[r²SCAN+rVV10//rev-vdW-DF2] reaction Al(EtCp)Cl2* → AlCl2* + (EtCp)* on Al/Ru-terminated RuAl(110) (remark: the same calculation in rev-vdW-DF2 missed its lab check; an adsorbate's ring lies on the surface, and has nearly left its metal; the slab's lower magnetic state isn't used): activation barrier relative to the adsorbed reactant = 0.43 eV
[rev-vdW-DF2] reaction Ir(C2H4)2(Cp)* → Ir(cyclo[CCHCHCHCH])(C2H4)2* + H* on Ir(111) precovered with 5.6 CO per nm², A = 1.61 nm² (remark: this method missed its lab check on clean surfaces' barriers): activation barrier relative to the adsorbed reactant = 0.41 eV
[r²SCAN+rVV10//rev-vdW-DF2] reaction Ru(C2H5)Cp(CO)2* → Ru(cyclo[CCHCHCHCH])(C2H5)(CO)2* + H* on Ru(0001) precovered with 5.0 O per nm², A = 1.59 nm² (remark: the same calculation in rev-vdW-DF2 missed its lab check on clean surfaces' barriers): activation barrier relative to the adsorbed reactant = 0.48 eV
[r²SCAN+rVV10//rev-vdW-DF2] the reaction SiH4* → SiH3* + H* on Si-terminated PtSi(011) (axes b < a < c) precovered with 3.8 CH3 per nm², 1.58 nm² cell (remark: the same calculation in rev-vdW-DF2 missed its lab check on clean surfaces' barriers): activation barrier relative to the adsorbed reactant = 0.45 eV, ETS − E(separately adsorbed products) = 1.97 eV, transition-state energy relative to the gas-phase reactant = 0.18 eV
[r²SCAN+rVV10//rev-vdW-DF2] Rh(CH2CHCH2)3* → Rh(CH2CHCH2)2* + CH2CHCH2* on CO-precovered Rh(211) (7.3 CO/nm²), A = 1.78 nm² (remark: the same calculation in rev-vdW-DF2 missed its lab check on clean surfaces' barriers; an adsorbed state may be short-lived; the slab's lower magnetic state isn't used): activation barrier relative to the adsorbed reactant = 0.00 eV
[optB88-vdW//rev-vdW-DF2] the reaction Si2H6* → SiH3SiH2* + H* on Si-terminated tetragonal MoSi2(112) precovered with 8.1 Cl per nm², 1.24 nm² cell (remark: the same calculation in rev-vdW-DF2 missed its lab check on clean surfaces' barriers; the surface itself rearranges; the layer has a lower arrangement that the search missed; the saddle has no imaginary mode on a rigid slab; the layer rearranges into a higher form than its reference, and a lower one may exist; may include a further rebuilding of the surface): activation barrier relative to the adsorbed reactant = 0.93 eV
[optB88-vdW//rev-vdW-DF2] reaction Ti(CH3CH(CH2)O)(CH3CH(CH3)O)* → Ti(CH3CH(CH3)O)* + CH3CH(CH2)O* on Si/Ti-terminated Ti5Si3(0001) (remark: the same calculation in rev-vdW-DF2 missed its lab check; the program warned about an electronic state): activation barrier relative to the adsorbed reactant = 1.61 eV
[RPBE//rev-vdW-DF2] reaction N2* → 2 N* on Si-terminated tetragonal WSi2(112) precovered with 14.5 Si per nm², A = 1.24 nm² (remark: the surface itself rearranges; the layer rearranges into a lower form than its reference; an adsorbed state may be short-lived; the barrier may be far too high, as the path may not begin at the reactant's lowest pose; the search may have missed a lower arrangement of the layer): activation barrier relative to the adsorbed reactant = 1.64 eV
[rev-vdW-DF2] the reaction Ni(CH2CHCH)(Cp)* → Ni(Cp)* + CH2CHCH* on Al-terminated NiAl(100) (remark: this method missed its lab check; an earlier saddle may be higher): activation barrier relative to the adsorbed reactant = 0.23 eV
[RPBE//rev-vdW-DF2] Si3H8* dissociation to SiH3SiH2SiH2* and H* on CH3-precovered (10.3 nm⁻²), Si-terminated C54-TiSi2(111), A = 1.36 nm² (remark: the surface itself rearranges; it may split as it lands; the layer has a lower arrangement that the search missed; the layer rearranges into a lower form than its reference; may include a further rebuilding of the surface; the barrier may be too low, as DFT didn't follow the whole path; the reactant is unbound in this method, so this means little): activation barrier relative to the adsorbed reactant = 2.13 eV
[optB88-vdW//rev-vdW-DF2] CHCHCCH(ads) → C2H2(ads) + CHC(ads) on mixed-terminated (Hf/N) HfN(100) (remark: the same calculation in rev-vdW-DF2 missed its lab check): activation barrier relative to the adsorbed reactant = 1.30 eV
[r²SCAN+rVV10//rev-vdW-DF2] surface reaction MoCl4_ads → MoCl3_ads + Cl_ads on Mo(321) with 10.8 × 10¹⁴ cm⁻² of preadsorbed O, A = 1.11 nm² (remark: the same calculation in rev-vdW-DF2 missed its lab check on clean surfaces' barriers; the layer rearranges into a higher form than its reference, and a lower one may exist; it may split as it lands): activation barrier relative to the adsorbed reactant = 0.42 eV
[RPBE//rev-vdW-DF2] fragmentation of adsorbed CH2CHCH into C2H2 and CH2 adspecies on Al-terminated Ni2Al3(10-11): activation barrier relative to the adsorbed reactant = 1.29 eV
[rev-vdW-DF2] CH3CHNCH3* → CH3CNCH3* + H* step on a η2-CuAl(001) slab with Al/Cu termination, Miller indices referred to axes b < c < a (remark: this method missed its lab check): activation barrier relative to the adsorbed reactant = 0.50 eV, transition-state energy relative to the gas-phase reactant = -1.31 eV
[RPBE//rev-vdW-DF2] Rh(C2H4)2(ads) → Rh(C2H4)(ads) + C2H4(ads) on RhAl(110) (Al/Rh termination, Al precoverage 11.9 nm⁻²), A = 1.01 nm²: activation barrier relative to the adsorbed reactant = 0.84 eV, ETS − E(separately adsorbed products) = 1.53 eV
[r²SCAN+rVV10//rev-vdW-DF2] Si2Cl6* → 2 SiCl3* reaction on silicon-terminated Mo3Si(110) carrying a 3.0 nm⁻² PF3 precoverage, A = 1.35 nm² (remark: the same calculation in rev-vdW-DF2 missed its lab check on clean surfaces' barriers; the layer rearranges into a higher form than its reference, and a lower one may exist; only an estimate, as no saddle converged): activation barrier relative to the adsorbed reactant = 0.99 eV